First-principles data

Calculations on CuSnBi (space group F-43m) (at 4.5 GPa) with PBEsol+D3(BJ) (remark: without LO-TO splitting) yield a highest Γ-point phonon frequency of 142 1/cm.